crystal  space group  method  remark  net magnetic moment μ [μ_B/atom]
NaCl-type praseodymium bismuthide  -  r2SCAN+rVV10  4f moments left out  0.00
FeGeS  P21/c, No. 14  DFT-r2SCAN  -  0.00